DFT results

Task: estimate the GGA-PBE result for GeHf2O6 [C222].
Answer: volume 22.2 Å³ per atom

Task: estimate the GGA-PBEsol result for Mg₂AsI [P3m1].
Answer: volume 26.4 Å³ per atom

Task: estimate the rev-vdW-DF2 result for WMoS2Te2 [Cm] (+0.75% biaxial strain in the (100) plane).
Answer: volume 22.5 Å³ per atom

Task: estimate the PBE+D3(BJ) result for Ti2Sn2S7Se [P3m1] (-0.8% uniaxial strain along [1-100]).
Answer: volume 20.9 Å³ per atom